r2SCAN with HSE06 band edges run on Ga3 N4 Sc1 (Cm, No. 8), missing nitrogen atom, site 2a: 0.06 0 0.71 (remark: further charges may be stable) finished: no. of unpaired e⁻ (charge +3) = 0.00, no. of unpaired e⁻ (charge +2) = 1, no. of unpaired e⁻ (charge +1) = 0.00, no. of unpaired e⁻ (charge 0) = 1, no. of unpaired e⁻ (charge -1) = 0.00
r2SCAN with HSE06 band edges run on GaAl3O6 (R-3), Mg on Ga's site (remark: further charges may be stable) finished: no. of unpaired e⁻ (charge 0) = 1, no. of unpaired e⁻ (charge -1) = 0.00
r2SCAN+rVV10 with HSE06 band edges run on cadmium telluromolybdate (P-42_1m, No. 113), missing oxygen atom, site multiplicity 4, Wyckoff letter e, coordinates 0.18 0.68 0.43 finished: no. of unpaired e⁻ (charge +2) = 0.00, no. of unpaired e⁻ (charge +1) = 1, no. of unpaired e⁻ (charge 0) = 0.00
r2SCAN with HSE06 band edges run on Hg1 Mg3 S4 (P-43m, No. 215), chromium incorporated on the magnesium sublattice (remark: further charges may be stable) finished: no. of unpaired e⁻ (charge +2) = 2, no. of unpaired e⁻ (charge +1) = 3, no. of unpaired e⁻ (charge 0) = 4